## FeCoNi2B4 in Pmm2, Pmm2 order with 20% unlike pairs
PBE results
lattice constant a: 2.920 Å
lattice constant b: 2.990 Å
lattice constant c: 7.325 Å
density: 7.151 g/cm³
mean distance to the nearest neighbour: 1.951 Å